{"compound": "cubic HfMnIrRh", "space_group": "F-43m", "method": "DFT-r2SCAN", "magnetic moment [μB per atom]": 1.25}
{"compound": "rhombohedral LuCr2AlO6", "space_group": "R3", "method": "DFT-HSE06", "magnetic moment [μB per atom]": 0.60}
{"compound": "trigonal BaMnOsO6", "space_group": "P312", "system": "parallel spin alignment", "method": "AM05", "magnetic moment [μB per atom]": 0.28}
{"compound": "MnTe5", "space_group": "Cmmm", "method": "DFT-PBEsol", "remark": "not the ground state", "magnetic moment [μB per atom]": 0.63}